First-principles data

| compound | case | functional | As-Ga bond length (min) [Å] | length of the longest arsenic–gallium bond [Å] | As–Al bond length to the adsorbate [Å] |
|---|---|---|---|---|---|
| clean (110)-oriented GaAs surface | surface As atom (bonded to 3 Ga, and to Al of the adsorbate; 0.2 Å below the adsorbate-free surface's top heavy atom) beside intact adsorbed AlMe2(OiPr), coverage 0.74 × 10¹⁴ cm⁻² | r2SCAN+rVV10 | 2.42 | 2.47 | 2.60 |